How well do first-principles methods describe Heusler Cu2CoSn?

### Lattice constant a
| source | value | notes |
|---|---|---|
| r²SCAN | 6.022 Å | calculated |
| expt. | 5.982 Å | Heusler |